{"formula": "a-SiO2 (4.1 OH/nm²)", "case": "reaction O-H* + Mo(MeCp)(CO)2(NO) → O-Mo(CO)2(NO)* + MeCpH (Mo(MeCp)(CO)2(NO) = dicarbonyl(methylcyclopentadienyl)(nitrosyl)molybdenum) at a full inhibitor layer of acetic acid (bound by AcOH + OH* → C2H3O2* + H2O; 3.4 per nm²), less one molecule per cell,, 1.45 nm² cell", "xc": "ωB97M-V//r2SCAN+rVV10", "remark": "not checked against measurements; one patch of a glass that a learned potential made; the slab has a lower form", "final-state energy with products adsorbed, relative to reactants at infinite separation [eV]": -0.19, "net reaction energy with reactants and products at infinite separation [eV]": 0.26}
{"formula": "a-HfO2 (6.7 OH/nm²)", "case": "reaction O-[C3H9Si]* + Hf(OiPr)4 → O-Hf(OiPr)3* + [C3H9Si]OiPr (Hf(OiPr)4 = tetraisopropoxohafnium) at a full inhibitor layer of (dimethylamino)trimethylsilane (bound by SiMe3(NMe2) + H* → SiC3H9* + C2H7N; 2.5 per nm²), less one molecule per cell,, 1.19 nm² cell", "xc": "optB88-vdW//r2SCAN+rVV10", "remark": "not checked against measurements; one patch of a glass that a learned potential made", "final-state energy with products adsorbed, relative to reactants at infinite separation [eV]": -2.20, "net reaction energy with reactants and products at infinite separation [eV]": -1.27}
{"formula": "clean TiN (100) facet", "case": "reaction [CH3O3S]* + Ru(tmm)(CO)3 → [CH3O3S]Ru(tmm)(CO)2* + CO (Ru(tmm)(CO)3 = tricarbonyl(trimethylenemethane)ruthenium) at a full inhibitor layer of methanesulfonic acid (bound by MeSO3H → CH3SO3* + ½ H2; 5.6 per nm²), less one molecule per cell,, 1.78 nm² cell", "xc": "optB88-vdW//r2SCAN+rVV10", "remark": "not checked against measurements; its electronic state is in doubt", "final-state energy with products adsorbed, relative to reactants at infinite separation [eV]": 0.00}
{"formula": "clean Ru(0001) surface", "case": "reaction imidazole → N2C3H3* + H* (by N-H scission), 1.01 nm² cell", "xc": "RPBE//r2SCAN+rVV10", "remark": "not checked against measurements", "final-state energy with products adsorbed, relative to reactants at infinite separation [eV]": -0.49}